Calculated properties

formula, symmetry, case, method, result
Pb2TiNbO6, P4/mmm, -, SevenNet-0 (machine-learned potential), minimum optical phonon frequency ω_min at the Γ point (imaginary modes negative) -90.35 cm⁻¹
Th2N2Te, I4/mmm, -, DFT (PBEsol), minimum optical phonon frequency ω_min at the Γ point (imaginary modes negative) 68.00 cm⁻¹; direction-averaged optical dielectric constant 10.01; n_∞ (orientational average) 3.163
ordered Mg0.5Zn0.5O, No. 187, under uniaxial strain of +0.8% in the [0001] direction, revPBE+D3(BJ), minimum optical phonon frequency ω_min at the Γ point (imaginary modes negative) 194.8 cm⁻¹
K2PdPbO4, I-4m2, -, SevenNet-0 (machine-learned potential), minimum optical phonon frequency ω_min at the Γ point (imaginary modes negative) -248.9 cm⁻¹
ordered InSe0.5S0.5, -, two-dimensional crystal, DFT (PBEsol), minimum optical phonon frequency ω_min at the Γ point (imaginary modes negative) 41.41 cm⁻¹
SnSc2PbO6, No. 123, -, PET-OMat-S (machine-learned potential), minimum optical phonon frequency ω_min at the Γ point (imaginary modes negative) -188.3 cm⁻¹
rock-salt CsF, Fm-3m, +1% biaxial strain in the (001) plane, DFT (PBEsol), minimum optical phonon frequency ω_min at the Γ point (imaginary modes negative) 102.7 cm⁻¹
ordered Sr0.5Ca0.5RuO3, No. 44, -, SevenNet-l3i5 (machine-learned potential), minimum optical phonon frequency ω_min at the Γ point (imaginary modes negative) 30.80 cm⁻¹
Pb3SeTe2, No. 164, -, optB88-vdW, minimum optical phonon frequency ω_min at the Γ point (imaginary modes negative) 37.36 cm⁻¹
Co2YKO6, No. 123, -, MACE-MPA-0 (machine-learned potential), minimum optical phonon frequency ω_min at the Γ point (imaginary modes negative) -96.72 cm⁻¹
Hf2PbBaO6, No. 123, -, SevenNet-0 (machine-learned potential), minimum optical phonon frequency ω_min at the Γ point (imaginary modes negative) -85.78 cm⁻¹
Si3Ge2Sn, No. 156, -, PET-MAD-S 1.6 (machine-learned potential), minimum optical phonon frequency ω_min at the Γ point (imaginary modes negative) 57.30 cm⁻¹